According to DFT (r2SCAN), K3MnH6 (Fm-3m) has a nearest neighbours (Mn–H) of 1.66 Å and a nearest neighbours (K–H) of 2.51 Å.

At the DFT (r2SCAN) level, Sc2Rh5B2As (#127) shows a nearest neighbours (Rh–B) of 2.21 Å, a nearest neighbours (Sc–B) of 2.61 Å and a nearest neighbours (Rh–As) of 2.62 Å.

According to DFT (r2SCAN), CaZr4Ir5 (#123) has a nearest neighbours (Zr–Ir) of 2.72 Å and a nearest neighbours (Ca–Ir) of 3.15 Å.

At the DFT (r2SCAN) level, Pt3InO6 (#65) shows a nearest neighbours (Pt–O) of 1.97 Å and a nearest neighbours (In–O) of 2.26 Å.

At the r2SCAN+U level, NiRhNbO6 (#102) shows a nearest neighbours (Rh–O) of 1.91 Å, a nearest neighbours (Nb–O) of 1.96 Å and a nearest neighbours (Ni–O) of 1.99 Å.

According to r2SCAN+U, Na2NpPuCl8 (P2/m) has a nearest neighbours (Pu–Cl) of 2.68 Å, a nearest neighbours (Np–Cl) of 2.71 Å and a nearest neighbours (Na–Cl) of 2.79 Å.

At the DFT (r2SCAN) level, SrMg2 (Imma) shows a nearest neighbours (Mg–Mg) of 3.07 Å and a nearest neighbours (Sr–Mg) of 3.64 Å.

According to DFT (r2SCAN), LaPt2In5 (Immm) has a nearest neighbours (Pt–In) of 2.68 Å and a nearest neighbours (La–Pt) of 3.31 Å.

At the r2SCAN+U level, Cu2MgMn4(PO4)6 (#1) shows a nearest neighbours (P–O) of 1.49 Å, a nearest neighbours (Mn–O) of 1.84 Å, a nearest neighbours (Cu–O) of 1.92 Å and a nearest neighbours (Mg–O) of 2.01 Å.

According to DFT (r2SCAN), Nb6CoAl2 (#189) has a nearest neighbours (Nb–Co) of 2.47 Å and a nearest neighbours (Nb–Al) of 2.75 Å.

At the DFT (r2SCAN) level, Pb2(C2O4)Cl2 (C2/m) shows a nearest neighbours (C–O) of 1.26 Å, a nearest neighbours (Pb–O) of 2.50 Å and a nearest neighbours (Pb–Cl) of 3.01 Å.

According to r2SCAN+rVV10, Nb3VTe6 (P6322) has a nearest neighbours (V–Te) of 2.73 Å and a nearest neighbours (Nb–Te) of 2.79 Å.